First-principles data

compound, system, method, remark, result
amorphous 1:3:2 indium-gallium-zinc oxide, "O atom (bonded to 1 In and 2 Ga; 3.78 Å from the defect) at interstitial H (charge -1; as a hydroxyl; nearest metals Zn at 2.3 Å, Zn at 2.4 Å, Ga at 2.6 Å, In at 2.6 Å and In at 3.0 Å)", r2SCAN, "such values missed their lab check; a learned potential made the glass; metals trap two of the electrons, and in HSE06 such forms are almost never as stable as charge +1", quadrupole coupling C_Q of ¹⁷O 5.05 MHz; field-gradient asymmetry η 0.62
amorphous In-Ga oxide (In:Ga = 1:5), "O atom (bonded to 1 In and 2 Ga; 3.77 Å from the defect) at interstitial H (charge -1; as a hydroxyl; nearest metals Ga at 2.6 Å, Ga at 2.7 Å, Ga at 2.8 Å, Ga at 2.9 Å and Ga at 3.0 Å)", HSE06 on r2SCAN geometries, "such values missed their lab check; a learned potential made the glass; metals trap two of the electrons, and in HSE06 such forms are almost never as stable as charge +1; includes a lasting rearrangement of the glass", quadrupole coupling C_Q of ¹⁷O -5.00 MHz